Calculated properties

| compound | space group | system | method | remark | result |
|---|---|---|---|---|---|
| iridium tin telluride (IrSnTe4) | C2/m, #12 | - | DFT (r2SCAN) | - | D(E) averaged from about 0.2 eV below to about 0.2 eV above E_F 0.375 states/eV per atom |
| TaBSe | R-3m | sheet, 2 layers | DFT (LDA) | - | D(E) averaged from about 0.2 eV below to about 0.2 eV above E_F 0.210 states/eV per atom |
| TaHfSe2Te2 | Cm, #8 | two-dimensional structure, 2 layers | rVV10 | - | D(E) averaged from about 0.2 eV below to about 0.2 eV above E_F 0.511 states/eV per atom |
| Zr4BTe4 (010) surface | C2/m, #12 | 5.6 Å film | N12 | - | D(E) averaged from about 0.2 eV below to about 0.2 eV above E_F 0.466 states/eV per atom |
| Ag-Sn-Bi compound AgSnBi | I4mm, #107 | - | r2SCAN+D3(BJ)-ATM | - | D(E) averaged from about 0.2 eV below to about 0.2 eV above E_F 0.437 states/eV per atom |
| UPt3 | P63/mmc | (0001) surface, 5.0 Å film | DFT (LDA) | - | D(E) averaged from about 0.2 eV below to about 0.2 eV above E_F 1.952 states/eV per atom; spin polarisation of the electronic states near the Fermi level 80.47 %; maximum site-projected spin moment 1.397 Bohr magnetons |
| hafnium palladium silicide (HfPdSi2) | Pmc21, #26 | (010) surface plane, 13.9 Å film | hybrid DFT (HSE06) | - | D(E) averaged from about 0.2 eV below to about 0.2 eV above E_F 0.419 states/eV per atom |
| HfIr5Al4 | P4/mmm | - | DFT (PBEsol) | - | D(E) averaged from about 0.2 eV below to about 0.2 eV above E_F 0.212 states/eV per atom; Voigt–Reuss–Hill shear modulus 124.1 GPa; isotropic Young's modulus in the Voigt–Reuss–Hill (VRH) scheme 318.3 GPa; elastic tensor component C11 427.8 GPa; elastic tensor component C12 135.6 GPa; elastic tensor component C13 165.1 GPa |
| Co3CuAl2 | P4mm | (110) surface, 3.9 Å film | r2SCAN+rVV10 | - | D(E) averaged from about 0.2 eV below to about 0.2 eV above E_F 0.491 states/eV per atom; maximum site-projected spin moment 1.797 Bohr magnetons |
| Mo-Ag compound Mo5Ag | C2/m, #12 | (100) surface plane, 7.7 Å film | BEEF-vdW | - | D(E) averaged from about 0.2 eV below to about 0.2 eV above E_F 0.835 states/eV per atom |
| YCo2AlC | Cmcm | (100) surface, 7.6 Å film | DFT (LDA) | - | D(E) averaged from about 0.2 eV below to about 0.2 eV above E_F 0.789 states/eV per atom |
| Pt3S4Te2 | C2/m | - | mBEEF | - | D(E) averaged from about 0.2 eV below to about 0.2 eV above E_F 0.184 states/eV per atom |
| Ti3ZrC2S2 (11-20) surface | P3m1, #156 | 8.1 Å film | DFT (LDA) | - | D(E) averaged from about 0.2 eV below to about 0.2 eV above E_F 0.501 states/eV per atom |
| Zr-Ag compound Zr3Ag5 | P4/mmm, #123 | (110) surface plane, 4.7 Å film | DFT (PBEsol) | - | D(E) averaged from about 0.2 eV below to about 0.2 eV above E_F 0.834 states/eV per atom |
| nickel silicide (Ni2Si) | P4/nmm, #129 | (100) surface plane, 11.9 Å film | HSE03 | - | D(E) averaged from about 0.2 eV below to about 0.2 eV above E_F 0.234 states/eV per atom |
| tungsten aluminum selenide (W4AlSe8) | F-43m, #216 | (001) surface plane, 15.2 Å film | r2SCAN+D3(BJ)+SOC | - | D(E) averaged from about 0.2 eV below to about 0.2 eV above E_F 0.377 states/eV per atom |
| Y-Cu-In compound YCuIn | P-62m, #189 | (10-10) surface plane, 12.9 Å film | hybrid DFT (HSE06) | - | D(E) averaged from about 0.2 eV below to about 0.2 eV above E_F 0.569 states/eV per atom |
| Mg-Ti-Ta compound MgTiTa | P4/nmm, #129 | (110) surface plane, 9.2 Å film | HSEsol | - | D(E) averaged from about 0.2 eV below to about 0.2 eV above E_F 0.725 states/eV per atom |
| TiZrSe2Te2 | P2/m, #10 | two-dimensional structure, 1 layer | TASK | - | D(E) averaged from about 0.2 eV below to about 0.2 eV above E_F 0.149 states/eV per atom |
| IrCoGa2 | P4/mmm | (110) surface, 4.2 Å film | DFT (PBEsol) | - | D(E) averaged from about 0.2 eV below to about 0.2 eV above E_F 1.157 states/eV per atom; spin polarisation of the electronic states near the Fermi level -54.30 %; maximum site-projected spin moment 1.220 Bohr magnetons |
| titanium vanadium nickel silicide (TiV2NiSi2) | R-3m, #166 | - | DFT (LDA) | - | D(E) averaged from about 0.2 eV below to about 0.2 eV above E_F 1.109 states/eV per atom |
| Zr-Pd-Au compound Zr2Pd2Au | Cmcm, #63 | (001) surface plane, 7.3 Å film | BEEF-vdW | - | D(E) averaged from about 0.2 eV below to about 0.2 eV above E_F 0.823 states/eV per atom |
| Ta-Rh-Ni-Zn compound TaRhNiZn | I-4m2, #119 | (100) surface plane, 7.7 Å film | hybrid DFT (HSE06) | - | D(E) averaged from about 0.2 eV below to about 0.2 eV above E_F 0.435 states/eV per atom |
| V-Cr-Ru-Ga compound VCrRuGa | F-43m, #216 | - | DFT (PBEsol) | doubtful | D(E) averaged from about 0.2 eV below to about 0.2 eV above E_F 0.740 states/eV per atom; Fermi velocity averaged over the Fermi surface 2.143 10⁵ m/s; spin polarisation of the electronic states near the Fermi level -84.19 %; Voigt–Reuss–Hill shear modulus 92.75 GPa; isotropic Young's modulus in the Voigt–Reuss–Hill (VRH) scheme 243.3 GPa; elastic tensor component C11 296.2 GPa |